When θ-CuAl2 symmetric tilt grain boundary (101)[010] with substitutional Al on Cu sites (1.08 solute atoms per nm²) is calculated with DFT (PBEsol) (remark: not checked against measurements; a lower structure of the clean boundary exists; the solute's site lies off the boundary plane), the segregation energy from the same sort of site in bulk CuAl2 (negative if bound) at the most stable site is -0.02 eV.